First-principles data

Formula, System, Method, Remark, Result
"dried a-SiO2 with strained, exposed Si sites and 1.4 free OH/nm²", "reaction [C2H6N]* + Ru(tmm)(CO)3 → [C2H6N]Ru(tmm)(CO)2* + CO (Ru(tmm)(CO)3 = tricarbonyl(trimethylenemethane)ruthenium) at a full inhibitor layer of (dimethylamino)trimethylsilane (bound by SiMe3(NMe2) → SiC3H9* + C2H6N*; 0.7 per nm²), 1.45 nm² supercell, gas pressure 10 Pa", transition-state theory on optB88-vdW//r2SCAN+rVV10, not checked against measurements; an unconfirmed saddle; one patch of a glass that a learned potential made; the slab has a lower form; with estimated vibrations, "log10 k_fwd (k_fwd in s⁻¹, adsorbed reactant) at 250 °C -8.9"
amorphous Si3N4 surface with 4.3 NH2 nm⁻² and 4.3 NH nm⁻², "reaction N-H* + Hf(NMe2)4 → N-Hf(NMe2)3* + HNMe2 (Hf(NMe2)4 = tetrakis(dimethylamido)hafnium) at a full inhibitor layer of 1,2-ethanedithiol (bound by ethanedithiol + NH2* → C2H5S2* + NH3; 3.4 per nm²), 1.16 nm² supercell, gas pressure 10 Pa", transition-state theory on rev-vdW-DF2//r2SCAN+rVV10, not checked against measurements; an unconfirmed saddle; its edge-sharing tetrahedra may be unusually reactive; one patch of a glass that a learned potential made; the reference layer relaxed to a lower form; the slab has a lower form; with estimated vibrations, "log10 k_fwd (k_fwd in s⁻¹, adsorbed reactant) at 250 °C -12.0"
"hydroxylated hexagonal La2O3(0001), with 10.0 OH per nm²", "reaction Ru(tmm)(CO)3 → Ru(tmm)(CO)2* + CO (Ru(tmm)(CO)3 = tricarbonyl(trimethylenemethane)ruthenium) at a full inhibitor layer of butanethiol (bound by BuSH + OH* → C4H9S* + H2O; 5.8 per nm²), 1.20 nm² cell, gas at 10 Pa", transition-state theory on optB88-vdW//r2SCAN+rVV10, "not checked against measurements; from a constrained structure, not a true saddle; the slab has a lower form; the surface has many forms, and lower ones may exist; with estimated vibrations", "log10 k_fwd (k_fwd in s⁻¹, adsorbed reactant) at 250 °C -68.3"
clean Cu(111), "reaction [C6H6N]* + TiBr4 → Br* + [C6H6N]TiBr3 at a full inhibitor layer of aniline (bound by aniline → C6H6N* + ½ H2; 5.4 per nm²), 1.48 nm² supercell, gas pressure 10 Pa", transition-state theory on rev-vdW-DF2//r2SCAN+rVV10, "not checked against measurements; a lower path may exist; from a constrained structure, not a true saddle; with estimated vibrations", "log10 k_fwd (k_fwd in s⁻¹, adsorbed reactant) at 400 °C -32.7"
clean (100)-oriented TiN surface, "reaction RuCpEt(CO)2 → Ru(C5H5)(CO)2* + Et* (RuCpEt(CO)2 = dicarbonyl(cyclopentadienyl)(ethyl)ruthenium) at a full inhibitor layer of aniline (bound by aniline → C6H6N* + ½ H2; 4.5 per nm²), 1.78 nm² supercell, gas pressure 10 Pa", transition-state theory on rev-vdW-DF2//r2SCAN+rVV10, "not checked against measurements; from a constrained structure, not a true saddle; the inhibitors move aside, over an unknown barrier; with estimated vibrations", "log10 k_fwd (k_fwd in s⁻¹, adsorbed reactant) at 250 °C -30.4"
amorphous HfO2 with 6.7 OH per nm², "reaction O-H* + Hf(NMe2)4 → O-Hf(NMe2)3* + HNMe2 (Hf(NMe2)4 = tetrakis(dimethylamido)hafnium) at a full inhibitor layer of butyltrihydroxysilane (bound by Si(nBu)(OH)3 + OH* → SiC4H11O3* + H2O; 4.2 per nm²), 1.19 nm² cell, gas at 10 Pa", transition-state theory on HSE06-D3(BJ)//r2SCAN+rVV10, "not checked against measurements; from a constrained structure, not a true saddle; one patch of a glass that a learned potential made; other bonds change too; the reference layer relaxed to a lower form; with estimated vibrations", "log10 k_fwd (k_fwd in s⁻¹, adsorbed reactant) at 250 °C -46.0"
"(0001) surface of wurtzite CoO bearing 5.7 bridging OH groups per square nanometre, representing cobalt native oxide", "reaction Ru(tmm)(CO)3 → Ru(tmm)(CO)2* + CO (Ru(tmm)(CO)3 = tricarbonyl(trimethylenemethane)ruthenium) at a full inhibitor layer of ethanol (bound by EtOH + OH* → C2H5O* + H2O; 5.7 per nm²), 1.40 nm² supercell, gas pressure 10 Pa", transition-state theory on rev-vdW-DF2//r2SCAN+rVV10, "not checked against measurements; from a constrained structure, not a true saddle; the inhibitors move aside, over an unknown barrier; this method nearly closes the oxide's gap; with estimated vibrations", "log10 k_fwd (k_fwd in s⁻¹, adsorbed reactant) at 250 °C -25.7"
OH-terminated amorphous Al2O3 (7.2 OH nm⁻²), "reaction [C6H6N]* + InMe3 → Me* + [C6H6N]InMe2 (InMe3 = trimethylindium) at a full inhibitor layer of aniline (bound by aniline + OH* → C6H6N* + H2O; 4.5 per nm²), 1.11 nm² supercell, gas pressure 10 Pa", transition-state theory on ωB97M-V//r2SCAN+rVV10, not checked against measurements; one patch of a glass that a learned potential made; the slab has a lower form; with estimated vibrations, "log10 k_fwd (k_fwd in s⁻¹, adsorbed reactant) at 250 °C -8.9"
"bare cubic TaN(100), distorted", "reaction Hf(NMe2)4 → Hf(NMe2)3* + NMe2* (Hf(NMe2)4 = tetrakis(dimethylamido)hafnium) at a full inhibitor layer of 3-hexyne (bound by hexyne → C6H9* + ½ H2; 3.2 per nm²), less one molecule per cell,, 1.54 nm² supercell, gas pressure 10 Pa", transition-state theory on optB88-vdW//r2SCAN+rVV10, "not checked against measurements; from a constrained structure, not a true saddle; its electronic state is in doubt; the ideal slab's distortion is peculiar to this cell; with estimated vibrations", "log10 k_fwd (k_fwd in s⁻¹, adsorbed reactant) at 250 °C -6.4"
hydrogen-terminated silicon (110) surface with one H atom on each topmost Si, "reaction RuCp2 → Ru(C5H5)* + C5H5* (opening one of the surface's Si-Si bonds; RuCp2 = bis(cyclopentadienyl)ruthenium), 1.25 nm² supercell, gas pressure 10 Pa", transition-state theory on ωB97M-V//r2SCAN+rVV10, "r2SCAN+rVV10 missed its lab check on sticking probabilities; from a constrained structure, not a true saddle; with estimated vibrations", "log10 k_fwd (k_fwd in s⁻¹, adsorbed reactant) at 250 °C -22.2"
OH-terminated amorphous Ta2O5 (4.7 OH nm⁻²), "reaction O-[C5H13O2Si]* + MoCl5 → O-MoCl4* + [C5H13O2Si]Cl at a full inhibitor layer of trimethoxy(propyl)silane (bound by Si(nPr)(OMe)3 + H* → SiC5H13O2* + CH4O; 1.6 per nm²), less one molecule per cell,, 1.27 nm² supercell, gas pressure 10 Pa", transition-state theory on HSE06-D3(BJ)//r2SCAN+rVV10, "not checked against measurements; a higher saddle may lie on the way; from a constrained structure, not a true saddle; one patch of a glass that a learned potential made; the slab has a lower form; with estimated vibrations", "log10 k_fwd (k_fwd in s⁻¹, adsorbed reactant) at 400 °C -10.6"
bare Ru(0001), "reaction Hf(NMe2)4 → C8H23HfN4* + H* (by C-H scission; Hf(NMe2)4 = tetrakis(dimethylamido)hafnium) at a full inhibitor layer of butylsilane (bound by SiH3(nBu) → SiC4H10* + H2; 6.3 per nm²), 1.57 nm² cell, gas at 10 Pa", transition-state theory on optB88-vdW//r2SCAN+rVV10, "not checked against measurements; a surface atom is drawn up, over an unknown barrier; from a constrained structure, not a true saddle; the inhibitors move aside, over an unknown barrier; the reference layer relaxed to a lower form; with estimated vibrations", "log10 k_fwd (k_fwd in s⁻¹, adsorbed reactant) at 250 °C -61.2"
clean C54-TiSi2(001), "reaction Hf(NMe2)4 → C8H23HfN4* + H* (by C-H scission; Hf(NMe2)4 = tetrakis(dimethylamido)hafnium) at a full inhibitor layer of butanethiol (bound by BuSH → C4H9S* + H*; 5.1 per nm²), 1.57 nm² supercell, gas pressure 10 Pa", transition-state theory on r2SCAN+rVV10, not checked against measurements; a higher saddle may lie on the way; an unconfirmed saddle; the slab has a lower form; with estimated vibrations, "log10 k_fwd (k_fwd in s⁻¹, adsorbed reactant) at 250 °C -22.4; log10 of the reactive sticking probability at 250 °C -36.9"
clean W(110), "reaction [C6H13S]* + HfCp(NMe2)3 → NMe2* + [C6H13S]Hf(C5H5)(NMe2)2 (HfCp(NMe2)3 = (cyclopentadienyl)tris(dimethylamido)hafnium) at a full inhibitor layer of hexanethiol (bound by HexSH → C6H13S* + ½ H2; 6.1 per nm²), 1.48 nm² supercell, gas pressure 10 Pa", transition-state theory on r2SCAN+rVV10, "not checked against measurements; from a constrained structure, not a true saddle; with estimated vibrations", "log10 k_fwd (k_fwd in s⁻¹, adsorbed reactant) at 250 °C -126.9"
clean Mo(110), "reaction CoCp2 → Co(C5H5)* + C5H5* (CoCp2 = bis(cyclopentadienyl)cobalt), 1.12 nm² supercell, gas pressure 10 Pa", transition-state theory on rev-vdW-DF2//r2SCAN+rVV10, "this method missed its lab check on sticking probabilities; crowded by its periodic images; from a constrained structure, not a true saddle; the adsorbed molecule has a nearly broken bond; with estimated vibrations", "log10 k_fwd (k_fwd in s⁻¹, adsorbed reactant) at 250 °C 0.2"
"4H-SiC(0001), with one H on each top Si atom", "reaction Si-H* + Ru(dmbd)(CO)3 → Si-Ru(CO)3(dmbd·H)* (Ru(dmbd)(CO)3 = tricarbonyl(2,3-dimethylbutadiene)ruthenium), 0.98 nm² cell, gas at 10 Pa", transition-state theory on rev-vdW-DF2//r2SCAN+rVV10, this method missed its lab check on sticking probabilities; on the hexagonally stacked one of this polytype's two terraces; with estimated vibrations, "log10 k_fwd (k_fwd in s⁻¹, adsorbed reactant) at 250 °C -7.5"
bare Rh(111), "reaction HfCl4 → HfCl3* + Cl* at a full inhibitor layer of (dimethylamino)trimethylsilane (bound by SiMe3(NMe2) → SiC5H14N* + ½ H2; 2.0 per nm²), 0.99 nm² cell, gas at 10 Pa", transition-state theory on optB88-vdW//r2SCAN+rVV10, "not checked against measurements; from a constrained structure, not a true saddle; its electronic state is in doubt; r2SCAN+rVV10's magnetism here may be an artefact; the inhibitors move aside, over an unknown barrier; the rate leaves out the wait in a deeper state, so may be far too fast; the top may be a constrained point on the way into the layer; with estimated vibrations", "log10 k_fwd (k_fwd in s⁻¹, adsorbed reactant) at 250 °C 4.9"
"disordered RuO2 layer on Ru(0001), with 3.8 OH per nm² (a model of ruthenium's native oxide), carrying the product of O-H* + Ru(tmm)(CO)3 → O-Ru(CO)3(tmm·H)*", "reaction Ru(CO)3(tmm·H)* + H2 → RuH(CO)3(tmm·H)* + H* (with that H on an atom that held the fragment), 1.57 nm² supercell, gas pressure 10 Pa", transition-state theory on rev-vdW-DF2//r2SCAN+rVV10, not checked against measurements; its electronic state is in doubt; one patch of a glass that a learned potential made; the reference surface relaxed to a lower form; with estimated vibrations, "log10 k_fwd (k_fwd in s⁻¹, adsorbed reactant) at 250 °C -1.8"
2×1 reconstruction of the Si0.5Ge0.5 (100) surface terminated with one hydrogen per dimerized atom, "reaction Si-H* + Hf(NEtMe)4 → Si-Hf(NEtMe)3* + HNEtMe (Hf(NEtMe)4 = tetrakis(ethylmethylamido)hafnium), 1.22 nm² supercell, gas pressure 10 Pa", transition-state theory on rev-vdW-DF2//r2SCAN+rVV10, this method missed its lab check on sticking probabilities; crowded by its periodic images; one random arrangement of the alloy; with estimated vibrations, "log10 k_fwd (k_fwd in s⁻¹, adsorbed reactant) at 250 °C 7.0"
"amorphous MoO3 with 4.1 OH per nm² (a model of molybdenum's native oxide), carrying the product of O-H* + Ru(EtCp)(dmpd) → O-Ru(EtCp)* + Hdmpd", "reaction Ru(EtCp)* + H2 → RuH* + EtCpH, 1.46 nm² supercell, gas pressure 10 Pa", transition-state theory on HSE06-D3(BJ)//r2SCAN+rVV10, "not checked against measurements; from a constrained structure, not a true saddle; one patch of a glass that a learned potential made; the precursor's own reaction is doubtful; with estimated vibrations", "log10 k_fwd (k_fwd in s⁻¹, adsorbed reactant) at 250 °C 0.0"
bare Co(0001), "reaction [C2H3O2]* + CoCp2 → C5H5* + [C2H3O2]Co(C5H5)* (CoCp2 = bis(cyclopentadienyl)cobalt) at a full inhibitor layer of acetic acid (bound by AcOH → C2H3O2* + ½ H2; 6.8 per nm²), less one molecule per cell,, 1.47 nm² cell, gas at 10 Pa", transition-state theory on optB88-vdW//r2SCAN+rVV10, not checked against measurements; an unconfirmed saddle; its electronic state is in doubt; with estimated vibrations, "log10 k_fwd (k_fwd in s⁻¹, adsorbed reactant) at 250 °C -5.7"